ordered Ga0.5Al0.5P (R-3m, no. 166) / MACE-MPA-0 (machine-learned potential) / E_form: -0.31 eV atom⁻¹
ordered In0.2Ga0.4Al0.4Sb (Cm, no. 8), Si_Ga (site 1 of 2), 1 out of 6 / r²SCAN (remark: doubtful) / ΔE_sub: 1.46 eV
Mo3VSe4Te4 (P3m1, no. 156), S_Te (site 4 of 4), 25% S-doped / rSCAN / total magnetization of the cell: 0.984 Bohr magnetons / largest local magnetic moment (spin contribution): 1.028 Bohr magnetons
GaVO4 (Cmcm, no. 63) / CHGNet 0.3.0 (machine-learned potential) / lowest ω_opt(Γ) (< 0 if imaginary): 98.62 cm⁻¹
AuAsTe (C2/m, no. 12), (001)-oriented surface, 13.1 Å thin film / HSE06 (remark: doubtful: it includes the strain energy of another functional's geometry) / γ_surf: 0.04 J/m²
Ga5N4As (R3m, no. 160), neutral V_N (site 4 of 4), periodic cell with 30 atoms / r²SCAN / average displacement of first-nearest-neighbor atoms away from the defect site: -0.214 Å / largest displacement of a host atom: 1.058 Å
LiLuSTe (P3m1, no. 156), I_Te, 1 out of 9 / HSE06 / computed widest band gap in the vicinity of the Fermi level: 2.237 eV / largest local magnetic moment (spin contribution): 0.083 Bohr magnetons
theta-MnN (I4/mmm, no. 139), Zn_Mn, 1 out of 16 / HSE06 / DOS near E_F (about ±0.4 eV): 0.194 states/eV per atom / spin polarisation of the electronic states near the Fermi level: 9.32 % / total magnetization of the cell: 4.758 Bohr magnetons / largest local magnetic moment (spin contribution): 3.740 Bohr magnetons
CoPt6In (Pmmm, no. 47), Pd_Co, 1 out of 4 / PBEsol / a-axis lattice constant: 3.924 Å / b lattice parameter: 3.925 Å / cell parameter along the c axis: 7.854 Å / mean dopant-site bond length (CN = 12): 2.766 Å / lattice volume change on a per-atom basis: 0.649 %
purple plague (AuAl2) (Fm-3m), (311) surface, 5.4 Å film / HSE06 (remark: doubtful: it includes the strain energy of another functional's geometry) / γ_surf: 1.53 J/m²
BaCu3O4 (Pm-3n, no. 223) / PBEsol / E_form: -0.98 eV atom⁻¹
BaPbMgF6 (Cmcm) / SevenNet-0 (machine-learned potential) / E_form: -3.24 eV atom⁻¹
tetragonal BiOCl (P4/nmm), sheet, 1 layer / r2SCAN+D3(BJ) / computed minimum direct energy gap: 3.957 eV; vs measured: bulk BiOCl (P4/nmm): smallest direct gap 3.5 eV (298 K, optical absorption)
CaAlSiN3 (P21, no. 4), (100)-oriented surface, 14.7 Å thin film / N12-SX / ionization potential: 4.14 eV
L12 FePd3, Pb_Fe, 1 out of 8 / MS-B86bl / DOS near E_F (about ±0.4 eV): 0.772 states/eV per atom / spin polarisation of the electronic states near the Fermi level: -34.93 % / largest local magnetic moment (spin contribution): 3.455 Bohr magnetons
Cs2NiBr5 (I4mm, no. 107), (100)-oriented surface, 7.5 Å thin film / r2SCAN+rVV10 / ionization potential: 6.32 eV